DFT results

When the (110) facet of Gd<sub>3</sub>AlO [Pm-3m] is calculated with r²SCAN, the work function Φ is 2.7 eV. We ran HSE06+D3 on PbBi<sub>2</sub>Se<sub>4</sub> [R-3m] and found that its magnetization M is 0.0 μ_B/atom. When YZnSn<sub>2</sub> [P4/nmm] is calculated with r²SCAN, the E<sub>form</sub> is -0.5 eV per atom. When the (0001) facet of γ-In<sub>2</sub>Se<sub>3</sub> is calculated with r²SCAN (remark: may be polar), the γ<sub>surf</sub> is 0.3 J m⁻². We ran r²SCAN on Mn<sub>2</sub>FeSn<sub>3</sub> [Cmmm] and found that its incompressibility is 74 GPa. We ran HSE on Rh<sub>16</sub>W<sub>7</sub>O<sub>42</sub>(SO<sub>6</sub>) [Fmmm] and found that its calculated bandgap is 1.2 eV. We ran r²SCAN on Al in dilute solid solution in W<sub>2</sub>C [P-31m] and found that its aluminum heat of solution is 0.10 eV, its solution enthalpy ΔH<sub>sol</sub> of Al at the solid solubility limit is 0.43 eV and its Al-induced volume change per dopant atom is -1.3 Å^3. We ran HSE06+D3 on Lu<sub>2</sub>CCl<sub>2</sub> [R-3m] and found that its volume per atom is 20 Å^3/atom. We ran r²SCAN+rVV10 on CaNbO<sub>3</sub> [Pnma] and found that its degree of elongation of the equilibrium particle shape is 1.05, its Wulff shape flatness is 1.03, its Wulff area fraction of the main facet family is 22 %, its weighted surface energy of the Wulff shape is 1.55 J m⁻², its ΔE<sub>f</sub> (5 nm particle) is -2.969 eV per atom and its Wulff shape sphericity Ψ is 0.96. When the (001) facet of Sc<sub>2</sub>Ti [I4/mmm] is calculated with r²SCAN, the γ<sub>surf</sub> is 1.1 J m⁻². We ran r²SCAN+rVV10 on Rh<sub>5</sub>Te<sub>8</sub> [P-3m1] and found that its volume per atom is 23 Å^3/atom. We ran r²SCAN on S at an interstitial site (S<sub>i</sub>) in Pd<sub>5</sub>B [P2<sub>1</sub>/c] and found that its S binding energy (one added atom) is -0.98 eV, its ΔV on adding one S atom is 19.9 Å^3 and its total magnetic moment of the cell with one extra S atom relative to the pristine cell is 0.00 Bohr magnetons. We ran GGA-PBEsol on the (0001) facet of Ta<sub>5</sub>Si<sub>3</sub>N [P6<sub>3</sub>/mcm] and found that its γ<sub>surf</sub> is 2.6 J m⁻². When Nb5S2 [I4/mmm] is calculated with rev-vdW-DF2, the calculated bandgap is 0.0 eV. We ran r²SCAN on skutterudite Ru4PrAs12(3 1 0) surface and found that its γ<sub>surf</sub> is 1.3 J m⁻². When Gd3Co2Ge7 [Cmmm] is calculated with r²SCAN, the E<sub>form</sub> is -0.6 eV per atom.